DFT results

Calculations on an O atom (bonded to 1 In, 2 Ga and 1 Zn; 3.29 Å from the defect) at an O vacancy (charge 0; the missing O was bonded to 2 In, 1 Ga and 1 Zn; nearest metals Zn at 1.5 Å, Ga at 1.6 Å, In at 2.3 Å, In at 2.6 Å and Zn at 3.8 Å) in low-density a-InGaZnO4 (ρ = 5.53 g/cm³) with HSE06 on r²SCAN geometries (remark: such values missed their lab check; a learned potential made the glass; the sign means little, as η is near 1) yield a ¹⁷O NMR quadrupolar coupling parameter C_Q of -2.91 MHz.
With DFT-r2SCAN, we obtain for an O atom (bonded to 3 In and 1 Zn at 1.90 to 2.32 Å) in amorphous oxide of In and Zn in the atomic ratio 1:1 (melt-quench model no. 2, without defects) (remark: such values missed their lab check; a learned potential made the glass) a ¹⁷O NMR quadrupolar coupling parameter C_Q of 1.46 MHz and a quadrupolar asymmetry of 0.40.
Calculations on an O atom (bonded to 1 In and 3 Zn; 3.97 Å from the defect) at an O vacancy holding one H (charge -1; as H on metal; the missing O was bonded to 1 In and 3 Zn; nearest metals Zn at 1.6 Å, Zn at 1.8 Å, In at 2.0 Å, Zn at 2.1 Å and Zn at 3.5 Å) in amorphous indium gallium zinc oxide with an atomic ratio of In:Ga:Zn = 1:1:4 with DFT-r2SCAN (remark: such values missed their lab check; a learned potential made the glass; it may ionize in a larger cell; metals trap two of the electrons, and in HSE06 such forms are almost never as stable as charge +1) yield a ¹⁷O NMR quadrupolar coupling parameter C_Q of -3.74 MHz and a quadrupolar asymmetry of 0.49.
Calculations on an O atom (bonded to 1 In, 1 Ga and 1 Zn at 1.82 to 2.23 Å) in amorphous indium gallium zinc oxide with an atomic ratio of In:Ga:Zn = 4:2:3 (melt-quench model no. 2, without defects) with DFT-r2SCAN (remark: such values missed their lab check; a learned potential made the glass; the sign means little, as η is near 1) yield a ¹⁷O NMR quadrupolar coupling parameter C_Q of 4.76 MHz and a quadrupolar asymmetry of 1.
With LAK on r²SCAN geometries, we obtain for an O atom (bonded to 1 Ga and 3 Zn; 3.11 Å from the defect) at interstitial H (charge -1; as H on metal; nearest metals Zn at 1.6 Å, Zn at 1.7 Å, Ga at 2.3 Å, Zn at 2.9 Å and Zn at 3.0 Å) in amorphous indium gallium zinc oxide with an atomic ratio of In:Ga:Zn = 1:3:6 (remark: such values missed their lab check; a learned potential made the glass; usually not the lowest form at this charge) a ¹⁷O NMR quadrupolar coupling parameter C_Q of 1.29 MHz.
With DFT-r2SCAN, we obtain for an O atom (bonded to 1 In and 2 Ga; 2.56 Å from the defect) at an O vacancy holding two H (charge 0; as two H on metals; the missing O was bonded to 1 In and 3 Ga; nearest metals Ga at 2.1 Å, Ga at 2.1 Å, In at 2.3 Å, Ga at 2.8 Å and In at 3.5 Å) in amorphous oxide of In and Ga in the atomic ratio 1:5 (remark: such values missed their lab check; a learned potential made the glass) a ¹⁷O NMR quadrupolar coupling parameter C_Q of 5.34 MHz and a quadrupolar asymmetry of 0.11.